Calculated properties

## V₂ReS₆ (space group Cm)
r²SCAN+D3(BJ) results
lattice constant a: 5.428 Å
lattice constant b: 9.402 Å
lattice constant c: 6.208 Å
density: 5.264 g/cm³
mean distance to the nearest neighbour: 2.337 Å
β of the conventional cell: 106.9 °

## Mn$_{3}$Pt$_{2}$Fe$_{3}$ (space group R$\bar{3}$m), P = 4.5 GPa
DFT-r2SCAN results
remark: not the ground state
density of states within about 0.2 eV of the Fermi level: 0.482 states/eV per atom
spin polarisation near the Fermi level: -46.18 %
largest spin moment on one atom: 3.613 μB

## Sn$_{4}$Pb$_{2}$STe$_{5}$ (space group P3m1), uniaxial strain ε = +1.5% along [11$\bar{2}$0]
DFT-PBEsol results
energy relative to the unstrained cell: 0.917 meV/atom
uniaxial stress, positive in tension: 0.713 GPa

## Ir$_{7}$Ga$_{3}$ (space group C2/m), in the unit cell of Co$_{7}$Ga$_{3}$
DFT-HSE06 results
computed band gap: 0.00 eV